At the HSE06 on r²SCAN geometries level, O_As substitutional defect at a 90° Shockley partial with As core in GaAs (No. 216) (Burgers vector 1/6⟨112⟩, line along ⟨110⟩, glide plane (111), core structure: glide set, with the double-period reconstruction, one defect per 16.0 Å of line) (remark: not checked against measurements; includes the potential of a charged line, which depends on the cell) shows a -1/-2 charge-state transition energy at the dislocation core, referenced to the bulk valence band edge of 0.93 eV and a -2/-3 charge-state transition energy at the dislocation core, referenced to the bulk valence band edge of 0.96 eV.